First-principles data

Ti2MoHg [Fm-3m]; r²SCAN; mean surface energy of the equilibrium morphology: 1.98 J m-2; Wulff area fraction of the main facet family: 56 %; flatness of the equilibrium crystal shape: 1; elongation of the crystal's equilibrium form: 1; particle sphericity from the Wulff construction: 0.96; ΔE_f (5 nm particle): 0.202 eV/atom
Y8Ni8CuBi7 [F-43m], (3 3 1) surface, without spin polarization; r²SCAN; E_surf: 1.25 J m-2